First-principles data

| compound | space group | case | theory | result |
|---|---|---|---|---|
| body-centered cubic Sr | - | (111) surface plane, 13.5 Å slab | r2SCAN+rVV10 | average DOS within approximately ±0.2 eV of the Fermi level 1.541 states/eV per atom |
| L12 AgCu3 | Pm-3m | - | LDA (VWN) | average DOS within approximately ±0.2 eV of the Fermi level 0.309 states/eV per atom |
| MgSc2Ge2 | P4/mbm | (101) surface, 12.0 Å film | HSE06 | average DOS within approximately ±0.2 eV of the Fermi level 0.318 states/eV per atom |
| Pt4CuSn | C2/m | (100) surface, 8.8 Å film | BEEF-vdW | average DOS within approximately ±0.2 eV of the Fermi level 0.668 states/eV per atom |
| tetragonal Ga<sub>2</sub>ZnTi<sub>5</sub> | No. 139 | (100) surface plane, 7.9 Å slab | PBEsol | average DOS within approximately ±0.2 eV of the Fermi level 1.199 states/eV per atom |
| tetragonal Co<sub>4</sub>LaCaGe<sub>4</sub> | No. 123 | (101) surface plane, 11.1 Å slab | PBEsol | average DOS within approximately ±0.2 eV of the Fermi level 0.657 states/eV per atom |
| orthorhombic CuPd<sub>2</sub>La<sub>2</sub> | No. 71 | (100) surface plane, 9.1 Å slab | r²SCAN | average DOS within approximately ±0.2 eV of the Fermi level 0.836 states/eV per atom |
| cubic CdLi<sub>2</sub>Ge | No. 225 | (110) surface plane, 9.0 Å slab | r²SCAN | average DOS within approximately ±0.2 eV of the Fermi level 0.237 states/eV per atom |
| hexagonal SnNiLa<sub>3</sub> | No. 194 | (10-10) surface plane, 12.8 Å slab | HSE06 | average DOS within approximately ±0.2 eV of the Fermi level 0.786 states/eV per atom |
| orthorhombic InRh<sub>3</sub>Mg<sub>2</sub> | No. 65 | (010) surface plane, 13.2 Å slab | HSEsol | average DOS within approximately ±0.2 eV of the Fermi level 0.386 states/eV per atom |
| YScAs | P4/nmm | - | WC | average DOS within approximately ±0.2 eV of the Fermi level 0.785 states/eV per atom |
| monoclinic V<sub>2</sub>PtSe<sub>6</sub> | No. 12 | - | r2SCAN+D3(BJ) | average DOS within approximately ±0.2 eV of the Fermi level 0.377 states/eV per atom; spin polarisation near the Fermi level 60.67 %; largest on-site spin moment 1.363 μB |